## Ru in P63/mmc, Mn on Ru's site at the coherent twin boundary on (10-11)
r2SCAN results
remark: not checked against measurements
segregation energy (on the tighter site in the fault plane, negative if bound): -0.223 eV